ordered HTa$_{0.5}$Nb$_{0.5}$O$_{3}$ (C2/c); GGA-PBE; ⟨d⟩ from the H site to its 4 NNs 2.082 Å